Computed values

With r2SCAN, we obtain for the (111) surface of TeO3 (P41212) an electron work function of 7.45 eV.